Calculated properties

We ran DFT (r2SCAN) on GeGa₄Te₇ (P-3m1) (remark: doubtful: it includes the strain energy of another functional's geometry) and found that its energy of formation is -0.16 eV per atom.
When a sheet of SnHfSe₂Te₂ is calculated with AM05, the energy of formation is -0.63 eV per atom.
We ran DFT-LDA on CuRh₃WTa (R3m) and found that its energy of formation is 0.01 eV per atom.
When ZrSi (zirconium monosilicide) (Cmcm) is calculated with DFT-LDA, the energy of formation is -0.52 eV per atom. In experiments on ZrSi (phase not stated), the formation enthalpy is -155 kJ/mol (298 K).
We ran DFT-LDA on CuTlO (Pmmm) and found that its energy of formation is -0.53 eV per atom.
When TaSnS₂Se₂ (P3m1) is calculated with rev-vdW-DF2, the energy of formation is -0.53 eV per atom.
When LaFePS (P4/nmm) is calculated with DFT (PBE) (remark: doubtful: it includes the strain energy of another functional's geometry), the energy of formation is -1.07 eV per atom.
When Al₂In₅PAs₆ (Imm2) is calculated with SCAN (remark: doubtful: it includes the strain energy of another functional's geometry), the energy of formation is -0.39 eV per atom.
We ran SCAN on PtZrCaSrO₆ (Pmmm) (remark: doubtful: it includes the strain energy of another functional's geometry) and found that its energy of formation is -2.65 eV per atom.
When Fe5Sn2As (Pbam) is calculated with DFT (PBE), the energy of formation is 0.15 eV per atom.
We ran revPBE on W₂Hf₂PbS₆ (P4/mmm) (remark: doubtful: it includes the strain energy of another functional's geometry) and found that its energy of formation is -0.60 eV per atom.
We ran DFT-LDA on NbV₄C₅ (I4/mmm) (remark: doubtful: it includes the strain energy of another functional's geometry) and found that its energy of formation is -0.48 eV per atom.